DFT results

Compound; Symmetry; Case; Method; Remark; Result; measured
Rh2MnSb; I4/mmm; -; r²SCAN; -; "largest site-resolved magnetic moment 3.97 Bohr magnetons; magnetic polarization J 0.85 T; spin polarization ratio at the Fermi energy (absolute value) 5 %; energy of the lowest non-ferromagnetic order relative to the ferromagnetic state 16 meV per magnetic atom"; -
tetragonal Al2LuGd; P4/mmm, #123; -; r²SCAN; -; magnetic moment 1.79 μ_B/atom; -
triclinic NbOsLi4O7; P1, #1; -; r²SCAN; -; formation energy -2.15 eV atom⁻¹; -
monoclinic Bi2LiNaO4; C2, #5; -; r²SCAN; -; V/N 15.6 Å³/atom; -
CsMgScF6; Imma; -; HSE; -; theoretical minimum direct band gap 8.71 eV; -
Rb2TiTaTe6; P2/c; -; GGA-PBEsol; -; "ρ 5.98 g/cm3; density of states at the Fermi energy 0.49 per eV per atom"; -
tetragonal CrKCsI4; P42/mmc, #131; -; r²SCAN; -; "largest site-resolved magnetic moment 3.71 Bohr magnetons; magnetic polarization J 0.00 T; energy of the lowest non-ferromagnetic order relative to the ferromagnetic state -2 meV per magnetic atom"; -
B1 RbCl; -; -; PBEsol, quasi-harmonic to first order; -; "direction-averaged linear CTE at room temperature from PBEsol 38.4 ppm/°C; thermodynamic Gruneisen parameter γ_th from PBEsol at room temperature 1.59"; linear thermal expansion coefficient = 36 10⁻⁶/K (NaCl type), Grüneisen parameter = 1.549 (rock salt, 300 K)
orthorhombic Cu2PtIr3Zr2; Cmmm, #65; -; r²SCAN; -; magnetic moment 0.00 μ_B/atom; -
Y6FeSb2; P-62m; -; GGA-PBE; -; magnetic moment 0.06 μ_B/atom; -
monoclinic Sr5H4Br6; C2/m, #12; without spin polarization; GGA-PBE; -; "ρ 4.03 g/cm3; atomization energy per atom 3.17 eV atom⁻¹"; -
orthorhombic NiNaO2; Pna21, #33; -; r²SCAN+U; -; formation energy -1.20 eV atom⁻¹; -
tetragonal CuPt2Mn; P4/mmm, #123; -; r²SCAN; -; formation energy -0.47 eV atom⁻¹; -
orthorhombic CoNa2O3; Cmc21, #36; -; r²SCAN+U; -; "ρ 3.02 g/cm3; E_hull (compound itself excluded from the hull) 64 meV per atom"; -
hexagonal Hf2KO3F3; P-6, #174; -; r²SCAN; -; V/N 11.3 Å³/atom; -
rhombohedral SnZnF6; R-3, #148; -; r²SCAN+U; -; formation energy -2.71 eV atom⁻¹; -
Ti2ZnN; P63/mmc; -; GGA-PBE; -; V/N 13.2 Å³/atom; -
CaIn2O4; Fd-3m; -; r²SCAN+rVV10; -; "shear modulus μ 39.5 GPa; elastic modulus 108 GPa"; -
RbKMg2F6; P4/mmm; -; PBE0; -; magnetic moment 0.00 μ_B/atom; -
hexagonal CrTiB; P-62m, #189; without spin polarization; r²SCAN; -; "ρ 5.64 g/cm3; atomization energy per atom 5.16 eV atom⁻¹; density of states at the Fermi energy 1.26 per eV per atom"; -
rhombohedral NaUO4H; R3m, #160; -; r²SCAN+rVV10; -; "ρ 6.88 g/cm3; E_hull (compound itself excluded from the hull) 82 meV per atom; atomization energy per atom 5.51 eV atom⁻¹"; -
orthorhombic MnLiCs2O4; Pmn21, #31; -; r²SCAN+U; the magnetic order is undecided; "largest site-resolved magnetic moment 1.54 Bohr magnetons; magnetic polarization J 0.16 T; energy of the lowest non-ferromagnetic order relative to the ferromagnetic state 0.0 meV per magnetic atom"; -
tetragonal Os2SrRb2O7; I4/mmm, #139; -; r²SCAN; -; magnetic moment 0.00 μ_B/atom; -
tetragonal In2W15Ti3; P4/mmm, #123; without spin polarization; r²SCAN; -; "ρ 15.77 g/cm3; atomization energy per atom 6.97 eV atom⁻¹; density of states at the Fermi energy 0.46 per eV per atom"; -
cubic ScLiCs2Br6; Fm-3m, #225; -; r²SCAN+rVV10; -; magnetic moment 0.00 μ_B/atom; -
rhombohedral TlCsO2; R3m, #160; -; r²SCAN; -; "ρ 8.32 g/cm3; E_hull (compound itself excluded from the hull) 48 meV per atom; atomization energy per atom 3.14 eV atom⁻¹"; -
cubic Si2O13S3; Ia-3, #206; -; r²SCAN; -; "ρ 2.04 g/cm3; atomization energy per atom 4.81 eV atom⁻¹"; -
monoclinic Y2Te3; P21/m, #11; -; r²SCAN+rVV10; -; theoretical bandgap energy 0.29 eV; -
hexagonal ScFeO3; -; -; r²SCAN+U; -; "net magnetization μ₀M with unconstrained spin directions 0.00 T; net magnetic moment per magnetic atom with unconstrained spin directions 0.00 Bohr magnetons"; -
triclinic Cd2CsSe3; P1, #1; -; r²SCAN+rVV10; -; formation energy -0.85 eV atom⁻¹; -
Cs3SbSe4; I-43m; no spin; GGA-PBE; -; V/N 43.4 Å³/atom; -
LaCoNi4; Cmmm; -; r²SCAN; -; "ρ 8.42 g/cm3; E_hull (compound itself excluded from the hull) 35 meV per atom; atomization energy per atom 4.72 eV atom⁻¹; density of states at the Fermi energy 0.75 per eV per atom"; -